We ran r2SCAN+rVV10 on the reaction SiCl4 → SiCl3* + Cl* (with one of the surface's OH pulled off it and onto the Si in the product's settled form, so that the unit has no bond to the surface) on amorphous Al₂O₃ with 7.2 OH/nm² (1.11 nm² cell) (remark: one patch of a glass that a learned potential made; other bonds change too; the slab has a lower form) and found that its Si–O separation at the saddle point for the bond that forms is 1.68 Å, its Cl–Al separation at the saddle point for the bond that forms is 2.98 Å, its dTS(Si–Cl) of the bond cleaved in the reaction is 2.73 Å and its lower bound on the imaginary frequency of the transition state is 97 1/cm. When the reaction Si-H* + Hf(OiPr)4 → Si-OiPr* + HfH(OiPr)3 (Hf(OiPr)4 = tetraisopropoxohafnium) on Si(100) (2×1) reconstructed surface with every dimer atom capped by one H (2.36 nm² cell) is calculated with r2SCAN+rVV10, the Si–O separation at the saddle point for the bond that forms is 2.07 Å, the Hf–H separation at the saddle point for the bond that forms is 2.68 Å, the dTS(Si–H) of the bond cleaved in the reaction is 1.53 Å, the dTS(Hf–O) of the bond cleaved in the reaction is 2.08 Å, the lower bound on the imaginary frequency of the transition state is 81 1/cm and the ZPE contribution to the energy of the transition state measured from the separated reactants is 0.04 eV.